Crystal & Space group & Theory & Result \\
\hline
LiTlMoCl6 & C2 & r2SCAN+U+rVV10 & magnetic moment per atom 0.2 μB/atom \\
Mn5Fe2 & C2/c & DFT-r2SCAN & largest sphere-integrated spin magnetic moment 3.58 μB \\
AcRhSiN & P4/nmm & DFT-r2SCAN & interband contribution to ε2 at 3 eV 8.1; interband contribution to ε2 at 5 eV 6.5 \\
NH4WCl6 & C2/c & r2SCAN+U+rVV10 & electron density-of-states effective mass 9.9 mₑ; effective conduction band density of states (300 K) 7.8e+20 per cm³; energy separation to the next conduction band of the same spin 0.02 eV; hole effective mass mh* 7.5 mₑ; valence-band density-of-states effective mass 7.8 mₑ; Nv at 300 K 5.4e+20 per cm³ \\
LiFeF5 & C2/c & r2SCAN+U & Vzz at the Li nucleus 0.082 ×10²¹ V/m²; lithium electric field gradient (EFG) asymmetry parameter 0.19; absolute value of eQV_zz/h at the lithium nucleus 0.080 MHz; highest Li NQR frequency 0.040 MHz; Vzz at the Fe nucleus 0.83 ×10²¹ V/m²; iron electric field gradient (EFG) asymmetry parameter 0.84 \\
Y5Si2Sb & I4/mcm & DFT-r2SCAN & number of electrons in occupied 5p states per Sb atom 3.8; barycentre of the filled part of the Sb 5p band referenced to the Fermi energy -3.17 eV \\
GaVO3 & Cmcm & r2SCAN+U & B/G ratio 2.21; speed of sound (longitudinal) 7.70 km s⁻¹; transverse elastic wave velocity vt 4.09 km s⁻¹; mean sound velocity vm 4.57 km s⁻¹; Debye temperature 630 K; κ_min 1.9 W/m·K \\
MgHfRh2 & P4/mmm & DFT-r2SCAN & CIE 1976 lightness 77; CIE a* 2; CIELAB b* 2; chroma in the CIE L*a*b* colour space 2 \\